Calculated properties

Compound; Space group; Method; Remark; Magnetization M [Bohr magnetons per atom]
Cu₆BaS₄; I4/mmm; r²SCAN; -; 0.00
Os₃V; Pm-3m; GGA-PBE; -; 0.00
IrAu3Zn4; Pmm2; r²SCAN; -; 0.00
SnRhHfLi; F-43m; r²SCAN; -; 0.00
ZrH₃; Pm-3n; GGA-PBEsol; -; 0.00
PdAg₂Cl₄; Cmce; r²SCAN; -; 0.00
TlNaS₂; I-42d; GGA-PBEsol; -; 0.00
Mg3Re2B10; Cmmm; GGA-PBE; -; 0.00
Ta2Fe3Co; P63/mmc; r²SCAN; -; 1.37
VIn₃F₆; P1; r2SCAN+U; the magnetic order is undecided; 0.20
Pb₂TlKS₃; C2; r2SCAN+rVV10; -; 0.00
RhCo₂Mn₂As; P-3m1; r²SCAN; -; 1.67
RbMo3S3; P63/m; r2SCAN+rVV10; -; 0.00
RbOsF6; R-3; r²SCAN; -; 0.00
InNi₂Se₃; R-3m; GGA-PBE; -; 0.00
Sr2FeRuO6; P4/mmm; r2SCAN+U; -; 0.00